Simulation summary

| Compound | System | Functional | Remark | ΔEB(As 3d) relative to the perfect crystal [eV] | Initial-state term of ΔEB(As 3d) (defective minus perfect crystal) [eV] | Screening contribution to the As 3d binding-energy shift with respect to the pristine crystal [eV] |
|---|---|---|---|---|---|---|
| zinc-blende GaAs | (As_Ga + N_As) complex, charge 0, atom: As with 3 As at 2.49 Å and 1 N at 3.00 Å, part of the defect | r2SCAN ΔSCF | such values missed their lab check; one k-point can split like atoms by about 0.3 eV | 1.01 | 1.07 | -0.06 |